| crystal | space group | functional | remark | excess enthalpy over a mechanical mixture of R3̄c Na₃CuO₂ and R3̄c Na₃AgO₂ [meV atom⁻¹] |
|---|---|---|---|---|
| rhombohedral AgCuNa₆O₄ | R3̄ | PBE | doubtful: the cell and its end members may not have kept one structure | 3.182 |